Computed values

- the reaction Ni(CH2CHCH2)(Cp)* → Ni(CH2CHCH2)* + (Cp)* on Al/Ni-terminated NiAl(110) precovered with 4.3 C2H5 per nm², 0.94 nm² cell: harmonic transition-state theory on rev-vdW-DF2 (remark: this method missed its lab check on clean surfaces' barriers; the layer rearranges into a higher form than its reference, and a lower one may exist; a lower path, on which other bonds change too, may exist; a lower path may have been missed; only an estimate, as no saddle converged; may be too fast, as any rise to the separated fragments isn't counted) log10(k$_{f}$/s⁻¹) at 200 °C -12.4, log10(k$_{f}$/s⁻¹) at 300 °C -8.2, log10(k$_{f}$/s⁻¹) at 400 °C -5.1, log10 γ (reaction probability per gas-phase collision with the surface, no blocking by the layer, 300 °C) -21.9